Calculated properties

Compound & Symmetry & Case & Theory & Remark & Formation energy [eV/atom] \\
\hline
Rh2P & Fm-3m & - & PET-OMAD-S (machine-learned potential) & - & -0.82 \\
rhombohedral Sb2SnTe4 & R-3m & free-standing 2D crystal, 1-layer-thick film & rVV10 & - & -0.11 \\
Hf3Ti2MoN6 & P-62m & - & LDA & - & -1.91 \\
monoclinic BiSbSeTe2 & Cm & - & PBEsol & - & -0.22 \\
Bi3SbSe3Te3 & Pm & sheet, 1 layer & PET-OMAD-S+D3(BJ) (machine-learned potential) & - & -0.14 \\
cubic Ag3Al & Pm-3m & - & MACE-MPA-0 (machine-learned potential) & - & -0.05 \\
hexagonal BiCu2Ga & P-6m2 & - & PW91 & doubtful: it includes the strain energy of another functional's geometry & 0.09 \\
rhombohedral I6PbSn & R3 & free-standing 2D crystal, 1-layer-thick film & rev-vdW-DF2 & - & -0.66 \\
vacancy-ordered double perovskite cesium tellurium bromide & Fm-3m & - & PET-OMAD-S (machine-learned potential) & - & -1.23 \\
Sc6Se3Te2S4 & - & sheet & PET-OMAD-S+D3(BJ) (machine-learned potential) & - & -1.60 \\
ε-gallium telluride & - & free-standing 2D crystal, 1-layer-thick film & PBE+D3(BJ) & - & -0.24 \\
Zr2CSi & Pmc21 & - & r2SCAN & - & -0.52 \\
Pb2SSe & R-3m & - & LAK & doubtful: it includes the strain energy of another functional's geometry & -0.70 \\
tetragonal HfO6RuSr2 & I4/m & - & LDA & - & -2.98 \\
monoclinic Ir3O8Ru & C2/m & - & r2SCAN & - & -1.02 \\
Nb2Pt2SSe7 & Pm & - & MACE-MPA-0 (machine-learned potential) & doubtful: it includes the strain energy of another functional's geometry & -0.53 \\